Calculations on substitutional silicon on the arsenic site (Si_As) (5-fold site) in ordered Hf0.5Zr0.5GeAs [P4mm] (1 out of 8) with r2SCAN+rVV10+SOC yield a substitution energy of 1.58 eV. Calculations on Nb substituting for Ga in hexagonal GaTe [P63/mmc] (1 in 16) with OFR2 (remark: doubtful: it includes the strain energy of another functional's geometry) yield a substitution energy of 2.49 eV. Calculations on Sb substituting for Te (site 1 of 4) in CuGa5Te8 [C2] (1 in 24) with r2SCAN (remark: doubtful) yield a substitution energy of 0.83 eV. Calculations on substitutional ruthenium on the iron site (Ru_Fe) in TiFeO4 [I-4m2] (1 out of 5) with LDA (remark: doubtful: it includes the strain energy of another functional's geometry) yield a substitution energy of 0.64 eV.